formula, symmetry, case, experiment, theory, remark, result
ordered Sn0.25Si0.25Ge0.5, #26, -, -, vdW-DF2, doubtful: it includes the strain energy of another functional's geometry, E_form 0.19 eV atom⁻¹
scheelite-type BaWO4, I41/a, "Hf substituting for W, 1 in 4", -, r²SCAN, doubtful, substitution energy E_sub 2.90 eV
HfPd2P2, P-3m1, "(11-20) surface, 5.8 Å film", -, r²SCAN, -, DOS within ~0.2 eV of EF 0.469 states/eV per atom
Ti4TaW13, #156, closely spaced dopants, -, r²SCAN, doubtful: the reference from which the result counts may be unsound, energy change ΔE on forming the pair from isolated defects 0.184 eV
BaAgBiS3(1 0 0) slab, #11, d_slab = 8.2 Å, -, HLE17, -, ionisation energy 6.18 eV
Ba4BiSe2, #141, "neutral Bi self-interstitial (Bi_i), 28-atom cell, μi = μi(pure element)", -, GGA-PBEsol, -, energy of formation -1.08 eV
TaCrGa, #12, "Mn atom occupying a Cr lattice site (Mn_Cr), on 1 of 12 sublattice sites", -, HSE12, -, DOS within ~0.4 eV of EF 0.330 states/eV per atom
LaO2(0 1 0) slab, #12, d_slab = 4.1 Å, -, HSE, -, computed energy gap 4.14 eV
Ru2Co5Cu5, #156, -, -, GGA-PBEsol, -, E_form 0.12 eV atom⁻¹
Cs2RbFeF6, Fm-3m, -, -, r²SCAN, -, largest atomic spin magnetic moment 4.264 μ_B
ScPd2Zn3, #191, -, -, PET-MAD-S 1.6 (machine-learned potential), -, compression modulus 107 GPa
YZrB4(11-20) slab, #191, d_slab = 6.4 Å, -, HSE, -, DOS within ~0.2 eV of EF 0.385 states/eV per atom
MgCu2(10-10) slab, #194, d_slab = 4.3 Å, "bulk MgCu2 (Fd-3m): band gap = 0 eV (metallic, no gap)", HSE, -, computed energy gap 0.00 eV
LaYAsSb, R3m, -, -, r²SCAN, -, mean atomic volume 29.8 Å³ per atom
HfTi4S10, P-3m1, "neutral S vacancy (site 3 of 5), 45-atom cell, from the pure elements", -, PET-OMat-S+D3(BJ) (machine-learned potential), -, energy of formation 2.17 eV
Ga2Sn2Bi, #139, -, -, TM, doubtful: it includes the strain energy of another functional's geometry, E_form 0.02 eV atom⁻¹
CrRu2, #12, -, -, r²SCAN+SOC, -, DOS within ~0.2 eV of EF 0.977 states/eV per atom
HfPt4S2Se8, #8, "freestanding sheet, 1 layer thick", -, HSE06+D3(BJ), -, ionisation energy 5.79 eV
Ba2Au4AlGe3, P-4m2, "neutral Al-on-Au antisite (site 3 of 3), 30-atom cell", -, r²SCAN, -, mean outward displacement of first-shell atoms from the defect site 0.000 Å; largest displacement of a host atom 0.068 Å
WPd8(1 1 0) slab, #139, d_slab = 11.6 Å, -, r²SCAN, -, E_vac − EF 4.77 eV
Hf2MnB2(1 0 1) slab, #127, d_slab = 4.4 Å, -, PBEsol+DMFT, -, largest lasting magnetic moment of any d shell in the paramagnetic regime 0.571 μ_B; instantaneous d-shell moment (maximum over sites) 1.985 μ_B; ratio of the quasiparticle effective mass to the band mass 1.341
stannite Cu2HgGeTe4, I-42m, "(100) surface, 6.1 Å film", -, HSE, -, computed Eg (direct) 1.198 eV
Mg4RuRhIrAu, #10, -, -, HSE, doubtful: it includes the strain energy of another functional's geometry, E_form -0.39 eV atom⁻¹
Rh5CuAl4(1 1 0) slab, #123, d_slab = 6.3 Å, -, HSE, -, computed energy gap 0.00 eV
V4GaGeC2, #187, -, -, DFT-LDA, -, DOS within ~0.2 eV of EF 0.562 states/eV per atom
SnSb2Te4, #166, "Ag atom occupying a Sb lattice site (Ag_Sb), on 1 of 8 sublattice sites", -, PET-OMAD-S (machine-learned potential), doubtful: it includes the strain energy of another functional's geometry, substitution energy E_sub 0.29 eV
ordered Zr0.5Ti0.5Se2, #10, -, -, MS-B86bl, -, DOS within ~0.4 eV of EF 0.184 states/eV per atom
EuHgGeSe4, Ama2, "Ga substituting for Ge, 1 in 4", -, GGA-PBEsol, -, substitution energy E_sub -0.92 eV
SrHOI, Pnma, "(110) surface, 9.2 Å film", -, GGA-PBEsol, -, surface energy 0.39 J/m2
demicheleite-(I) (BiSI), #62, "neutral missing Bi atom (v_Bi), periodic cell with 24 atoms", -, rev-vdW-DF2, -, net magnetic moment of the simulation cell (spin only) 0.999 μ_B; largest atomic spin magnetic moment 0.163 μ_B
LaIrIn4, #51, "neutral missing La atom (v_La), periodic cell with 24 atoms", -, GGA-PBEsol, "doubtful: the average over energy may be far from the value at the Fermi level itself, and can even change the other way", DOS within ~0.4 eV of EF 0.316 states/eV per atom
TiMo2, I4/mmm, "(110) surface, 4.4 Å film", -, MVS, -, computed energy gap 0.00 eV